DFT results

Task: estimate the r²SCAN result for a Sc-for-Si substitution (Sc<sub>Si</sub>) in alpha-quartz silicon(IV) oxide (space group P3<sub>2</sub>21, #154) (charge -1, atom: O with 1 Si at 1.58 Å and 1 Sc at 1.95 Å, 1.9 Å from the defect).
Answer: O Bader charge q (ground state) -1.50 e and Δq<sub>Bader</sub>(O) relative to the pristine bulk 0.12 e

Task: estimate the ωB97M-V with measured sublimation enthalpies result for the reaction Ru(C6H6)(tmm)(g) + 10/3 HCHO(g) → Ru(s) + 5 C2H2(g) + 10/3 CO(g) + 13/3 H2(g) (tmm: trimethylenemethane) (remark: this method missed its lab check).
Answer: heat of reaction at 298 K (ΔH) 8.82 eV